Computed values

the surface reaction CH$_3$C(CH)CH(a) → CH$_2$C(CH)CH(a) + H(a) on the Si termination of hexagonal MoSi$_2$(10-11) was studied in rev-vdW-DF2, where its C-H distance in the transition state (breaking bond) equals 1.82 Å, its magnitude of the transition state's imaginary frequency (rigid slab) equals 599 cm-1, its net Bader charge on the adsorbate in the transition state equals -2.20 e and its zero-point correction to the forward barrier equals -0.16 eV.

the reaction Ni(Me-amd)2* → Ni(CH3NC(CH3)NCH2)(Me-amd)* + H* on Ni-terminated δ-Ni2Si(100) (axes b < a < c) (Me-amd: N,N'-dimethylacetamidinate) was studied in rev-vdW-DF2, where its C-H distance in the transition state (breaking bond) equals 1.74 Å, its magnitude of the transition state's imaginary frequency (rigid slab) equals 701 cm-1, its net Bader charge on the adsorbate in the transition state equals -0.70 e and its zero-point correction to the forward barrier equals -0.14 eV.

the loss of one H atom from adsorbed CH$_3$OH to the Al/Co-terminated CoAl(110) surface, leaving CH$_2$OH* and H* was studied in rev-vdW-DF2, where its C-H distance in the transition state (breaking bond) equals 1.46 Å, its magnitude of the transition state's imaginary frequency (rigid slab) equals 885 cm-1, its net Bader charge on the adsorbate in the transition state equals -0.34 e and its zero-point correction to the forward barrier equals -0.15 eV.

the surface reaction CH$_3$N(CH)CH$_3$(ads) + O(ads) → CH$_3$N(C)CH$_3$(ads) + OH(ads) on W(110) was studied in rev-vdW-DF2, where its C-H distance in the transition state (breaking bond) equals 1.55 Å, its H-O distance in the transition state (forming bond) equals 1.22 Å, its magnitude of the transition state's imaginary frequency (rigid slab) equals 1426 cm-1, its net Bader charge on the adsorbate in the transition state equals -1.68 e and its zero-point correction to the forward barrier equals -0.11 eV.

CH$_3$CHC(O)CHCCC(ads) → CH$_2$CHC(O)CHCCC(ads) + H(ads) on the Ir(211) surface was studied in rev-vdW-DF2, where its C-H distance in the transition state (breaking bond) equals 1.44 Å, its magnitude of the transition state's imaginary frequency (rigid slab) equals 740 cm-1, its net Bader charge on the adsorbate in the transition state equals -0.87 e and its zero-point correction to the forward barrier equals -0.13 eV.

the reaction Ru(cymene)(chd)* → Ru(cyclo[CH2CHCHCHCHCH])(cymene)* + H* on Ru(0001) (chd: 1,3-cyclohexadiene, cymene: p-cymene) was studied in rev-vdW-DF2, where its C-H distance in the transition state (breaking bond) equals 1.51 Å, its magnitude of the transition state's imaginary frequency (rigid slab) equals 843 cm-1, its net Bader charge on the adsorbate in the transition state equals 0.03 e and its zero-point correction to the forward barrier equals -0.10 eV.

the reaction Rh(MeCp)(chd)* + O* → Rh(cyclo[CH2CHCHCHCHCH])(MeCp)* + OH* on Rh(211) (chd: 1,3-cyclohexadiene) was studied in rev-vdW-DF2, where its C-H distance in the transition state (breaking bond) equals 1.37 Å, its H-O distance in the transition state (forming bond) equals 1.23 Å, its magnitude of the transition state's imaginary frequency (rigid slab) equals 1409 cm-1, its net Bader charge on the adsorbate in the transition state equals -0.44 e and its zero-point correction to the forward barrier equals -0.10 eV.

CH$_2$CHC_ad → CHCHC_ad + H_ad on IrSi (011) (Si-terminated, axes b < a < c) was studied in rev-vdW-DF2, where its C-H distance in the transition state (breaking bond) equals 1.38 Å, its magnitude of the transition state's imaginary frequency (rigid slab) equals 808 cm-1, its net Bader charge on the adsorbate in the transition state equals -0.85 e and its zero-point correction to the forward barrier equals -0.16 eV.

Within rev-vdW-DF2, the reaction Ir(EtCp)(cod)* → Ir(cyclo[C(CHCH3)CHCHCHCH])(cod)* + H* on Al/Ir-terminated IrAl(110) (cod: 1,5-cyclooctadiene) is found to have a C-H distance in the transition state (breaking bond) of 1.51 Å, a magnitude of the transition state's imaginary frequency (rigid slab) of 771 cm-1, a net Bader charge on the adsorbate in the transition state of 0.06 e and a zero-point correction to the forward barrier of -0.10 eV.

Within rev-vdW-DF2, *Ti(CH$_3$)Cl$_3$ → *Ti(CH$_2$)Cl$_3$ + *H on C54-TiSi$_2$(111) (Si-terminated) is found to have a C-H distance in the transition state (breaking bond) of 1.56 Å, a magnitude of the transition state's imaginary frequency (rigid slab) of 1034 cm-1, a net Bader charge on the adsorbate in the transition state of -1.11 e and a zero-point correction to the forward barrier of -0.15 eV.

Within rev-vdW-DF2, the reaction Mo((CH3)3CN)2(N(CH3)2)2* → Mo((CH3)3CN)2(CH3NCH2)(N(CH3)2)* + H* on Mo(110) precovered with 11.4 Si per nm² (1.75 nm² cell) (remark: the barrier may be too high, as the path starts above the reactants' lowest state) is found to have a C-H distance in the transition state (breaking bond) of 1.47 Å, a magnitude of the transition state's imaginary frequency (rigid slab) of 645 cm-1, a net Bader charge on the adsorbate in the transition state of -1.76 e and a zero-point correction to the forward barrier of -0.17 eV.

the loss of one H atom from adsorbed CH$_3$CH(CH$_3$)NCHCHNC(CH)CH$_3$ to the Al/Ni-terminated NiAl(110) surface, leaving CH$_3$C(CH)NCHCHNC(CH$_3$)CH$_3$* and H* was studied in rev-vdW-DF2, where its C-H distance in the transition state (breaking bond) equals 1.79 Å, its magnitude of the transition state's imaginary frequency (rigid slab) equals 394 cm-1, its net Bader charge on the adsorbate in the transition state equals -1.94 e and its zero-point correction to the forward barrier equals -0.16 eV.

CHNH$_2$* dissociation to CNH$_2$* + H* over ε-TaN(10-11) with N termination was studied in rev-vdW-DF2, where its C-H distance in the transition state (breaking bond) equals 1.54 Å, its magnitude of the transition state's imaginary frequency (rigid slab) equals 833 cm-1, its net Bader charge on the adsorbate in the transition state equals -1.10 e and its zero-point correction to the forward barrier equals -0.15 eV.

CHCHCHCHCH_ad → CHCHCCHCH_ad + H_ad on PtSi (011) (Si-terminated, axes b < a < c) was studied in rev-vdW-DF2, where its C-H distance in the transition state (breaking bond) equals 1.55 Å, its magnitude of the transition state's imaginary frequency (rigid slab) equals 1098 cm-1, its net Bader charge on the adsorbate in the transition state equals -1.76 e and its zero-point correction to the forward barrier equals -0.14 eV.

hydrogen abstraction from Ti(CH$_3$CH(CH$_2$)CH$_3$)(CH$_3$)Cl$_2$* by the Al-terminated Al$_3$Ti(110) surface to form Ti(CH$_3$C(CH$_2$)CH$_3$)(CH$_3$)Cl$_2$* and H* was studied in rev-vdW-DF2 (remark: further bonds break past the saddle), where its C-H distance in the transition state (breaking bond) equals 1.52 Å, its magnitude of the transition state's imaginary frequency (rigid slab) equals 492 cm-1, its net Bader charge on the adsorbate in the transition state equals -1.54 e and its zero-point correction to the forward barrier equals -0.13 eV.

Within rev-vdW-DF2, the reaction ScCp2Cl* → Sc(cyclo[CCHCHCHCH])CpCl* + H* on Al/Sc-terminated Al3Sc(111) is found to have a C-H distance in the transition state (breaking bond) of 1.34 Å, a magnitude of the transition state's imaginary frequency (rigid slab) of 711 cm-1, a net Bader charge on the adsorbate in the transition state of -1.00 e and a zero-point correction to the forward barrier of -0.21 eV.